compound; case; theory; remark; EA [eV]
InGaSe2; sheet; DFT (PBE); doubtful; 4.6